Computed values

compound & symmetry & method & remark & total magnetic moment per atom [Bohr magnetons per atom] \\
\hline
Nb₂MoSb₂AsTe₄ & I-42m, No. 121 & r2SCAN+rVV10 & - & 0.00 \\
manganese tantalum oxide (Mn₃TaO₈) & Immm, No. 71 & HSE06 & - & 0.00 \\
Mg₃B₅C & P-6m2, No. 187 & PBEsol & - & 0.00 \\
CuTeCl₅ & P-1, No. 2 & r2SCAN+U+rVV10 & - & 0.00 \\
neodymium platinum selenide (NdPtSe₃) & Cmcm, No. 63 & r2SCAN & 4f moments left out & 0.00 \\
gold gallium aluminum oxide (Au₂GaAlO₄) & P-3m1, No. 164 & r2SCAN & - & 0.00 \\
CaIrGa4 & Pmma & r2SCAN & - & 0.00 \\
hafnium titanium phosphide (HfTi₃P₄) & P3m1, No. 156 & r2SCAN & - & 0.00 \\
Ti-Re-Al compound TiRe₂Al & Fm-3m, No. 225 & PBEsol & - & 0.00 \\
calcium scandium niobium oxide (Ca₂ScNbO₆) & R3, No. 146 & r2SCAN & - & 0.00 \\
sodium calcium copper oxide (NaCaCu₂O₄) & I4/mmm, No. 139 & r2SCAN & - & 0.00 \\
Cr2AlGe3 & C2 & r2SCAN & - & 0.00 \\
scandium hafnium nitride (ScHfN₂) & P6₃/mmc, No. 194 & r2SCAN & the magnetic order is undecided & 0.05 \\
beryllium gallium oxide (BeGa₂O₄) & I-4, No. 82 & r2SCAN & - & 0.00 \\
bismuth manganese gallium oxide (BiMnGaO₅) & P-1, No. 2 & r2SCAN+U & the magnetic order is undecided & 0.38 \\
HfZr2N4 & Imma & r2SCAN & - & 0.00 \\